| formula | space group | case | method | remark | result |
|---|---|---|---|---|---|
| cubic Sc2Rh6B | Fm-3m | - | PBEsol | - | DOS near EF (about ±0.4 eV) 0.715 states/eV per atom |
| hexagonal Hf3Ti3CuTe2 | P-62m | - | PBEsol | - | E_f -0.4 eV atom⁻¹ |
| rhombohedral Pt3NiCuAl3 | R3 | point defect Pt_{Ni}^×, 32 atoms/cell | r2SCAN | - | mean radial displacement of the defect's first coordination shell (positive outward) 0.043 angstrom; greatest distance moved by any host atom 0.088 angstrom |
| rock-salt zirconium nitride | Fm-3m | point defect Re_{Zr}, 1/16 substitution | r2SCAN+rVV10 | - | DOS near EF (about ±0.4 eV) 0.334 states/eV per atom |
| orthorhombic Pd2S3 | Pmmn | 2D slab, thickness 1 layer | r2SCAN+D3(BJ) | - | E_f -0.3 eV atom⁻¹ |
| GaAlB2P4 | Pm | - | r2SCAN0 | - | calculated widest band gap in the vicinity of the Fermi level 2.005 eV; calculated energy gap between occupied and unoccupied states 2.005 eV |
| monoclinic Sr4Zn2N2AsP | Pm | - | LDA | doubtful: it includes the strain energy of another functional's geometry | enthalpy of mixing ΔH_mix from the P21/m end members Sr2ZnNAs and Sr2ZnNP 1.558 meV/atom |
| rhombohedral Li4SrBi2 | R-3m | (10-10) surface plane, film thickness 6.9 Å | HSE06 | doubtful: it includes the strain energy of another functional's geometry | surface energy per unit area 0.7 J/m^2 |
| trigonal Pb2CdS3 | P-3m1 | point defect V_{Pb}^×, 24 atoms/cell | HSE06 | - | calculated widest band gap in the vicinity of the Fermi level 1.205 eV |
| orthorhombic La2Rh3PdGa4 | C222 | point defect Ge_{Ga} (site 1 of 3), 1/12 substitution | HSE06 | - | energy of substitution 0.0 eV |
| hexagonal BaCu2Al3 | P6/mmm | point defect Ni_{Cu}, 1/12 substitution | SG4 | - | DOS near EF (about ±0.4 eV) 0.398 states/eV per atom |
| RbH4VO2F4 | C2/c | - | PBEsol | - | maximum local spin moment 1.585 μ_B |
| SrAu4ZnIn | - | thin (100)-oriented layer, approximately 7 Å thick, with Cu on the outermost Au sites | HSE06 | doubtful | DOS near EF (about ±0.2 eV) 0.276 states/eV per atom |
| BaTiO3 | C2/c | (001) surface, 8.9 Å film | TM | doubtful: it includes the strain energy of another functional's geometry | surface energy per unit area 0.7 J/m^2 |
| tetragonal YSc2Sb3 | I4/mmm | (100) surface plane, film thickness 8.4 Å | PBEsol | - | DOS near EF (about ±0.2 eV) 0.318 states/eV per atom |
| tetragonal Zr2RuOsFe2Sn2 | P-42m | - | r2SCAN | - | mean atomic volume 16 Å³/atom |